Computed values

Crystal; Symmetry; Case; Theory; Remark; Result
yttrium hafnium zirconium oxide Y₂HfZrO₇; Cm, No. 8; -; DFT (PBE); doubtful; directionally averaged hole effective mass (harmonic mean) 2.424 m₀
Sn3SSe5; R3; -; PBE+D3(BJ); -; directionally averaged hole effective mass (harmonic mean) 0.600 m₀
Ge₃Si₂Sn; Imm2, No. 44; -; DFT (PBE); doubtful: the gap is so narrow that the bands may be inverted; directionally averaged hole effective mass (harmonic mean) 0.049 m₀
barium cadmium phosphide BaCd₂P₂; P3̄m1, No. 164; pressure: 6 GPa; DFT (PBEsol); -; directionally averaged hole effective mass (harmonic mean) 0.191 m₀
Cd₂MnSeTe₂; Imm2, No. 44; -2% biaxial strain parallel to (001); DFT (PBEsol); doubtful: the gap is so narrow that the bands may be inverted; directionally averaged hole effective mass (harmonic mean) 0.103 m₀
HfZr2GeO8; I-4; -; DFT (PBE); -; directionally averaged hole effective mass (harmonic mean) 1.998 m₀
strontium lead hafnium selenide SrPbHf₂Se₆; Amm2, No. 38; -; DFT (PBEsol); -; directionally averaged hole effective mass (harmonic mean) 0.260 m₀
ScAlO3; C2/m; -; r2SCAN meta-GGA; doubtful; directionally averaged hole effective mass (harmonic mean) 2.397 m₀
Al₃AsP₂; P3m1, No. 156; -; SCAN; -; directionally averaged hole effective mass (harmonic mean) 0.331 m₀
Al₅B₂P₇; R3m, No. 160; -; r2SCAN meta-GGA; -; directionally averaged hole effective mass (harmonic mean) 0.357 m₀
hafnium zirconium titanium oxide HfZr₂TiO₈; C222, No. 21; -2% biaxial strain parallel to (001); DFT (PBE); doubtful; directionally averaged hole effective mass (harmonic mean) 2.588 m₀
sodium silicide NaSi; C2/c, No. 15; +1.6% biaxial strain parallel to (001); DFT (PBE); -; directionally averaged hole effective mass (harmonic mean) 0.727 m₀
Si2GeO6; C222; +1% biaxial strain in the (010) plane; PBE+D3(BJ); doubtful; directionally averaged hole effective mass (harmonic mean) 2.736 m₀
hafnium zirconium oxide Hf₃ZrO₈; P4̄m2, No. 115; +1% biaxial strain parallel to (110); DFT (PBE); doubtful; directionally averaged hole effective mass (harmonic mean) 1.286 m₀
In2GaAl3P6; P-4m2; -; r2SCAN meta-GGA; -; directionally averaged hole effective mass (harmonic mean) 0.290 m₀
SrAl2TiO6; R32; -; PW91; -; directionally averaged hole effective mass (harmonic mean) 1.379 m₀
O₆SW; P4mm, No. 99; -; DFT-LDA; doubtful; directionally averaged hole effective mass (harmonic mean) 1.492 m₀
GeSSeSn; Pmc2₁, No. 26; -; DFT (PBE); -; directionally averaged hole effective mass (harmonic mean) 0.392 m₀
α-Ag₃O₄V; -; -1.5% biaxial strain parallel to (001); r2SCAN meta-GGA; -; "directionally averaged hole effective mass (harmonic mean) 1.232 m₀; strain energy 1.404 meV atom⁻¹; mean in-plane stress (negative in compression) -0.907 GPa"
cubic BaZrO3; Pm-3m; -2.4% uniaxial strain along [110]; DFT (PBE); doubtful; directionally averaged hole effective mass (harmonic mean) 1.208 m₀
lanthanum hafnium oxide La₄Hf₃O₁₂; R3̄, No. 148; -; DFT (PBEsol); -; directionally averaged hole effective mass (harmonic mean) 1.103 m₀
GeHfO₄; I4₁/a, No. 88; shear strain of +6.75% between the [100] and [001] directions; optB88-vdW; doubtful; directionally averaged hole effective mass (harmonic mean) 1.311 m₀
orthorhombic MgN₂Si; Pna2₁, No. 33; -; DFT (PBE); -; directionally averaged hole effective mass (harmonic mean) 1.364 m₀
zirconium tin sulfide ZrSn₃S₈; R3̄m, No. 166; -3% [0001] uniaxial strain, lateral dimensions fixed; DFT (PBE); -; "directionally averaged hole effective mass (harmonic mean) 0.466 m₀; strain energy 5.591 meV atom⁻¹; stress along the uniaxial loading direction (positive for tension) -2.374 GPa"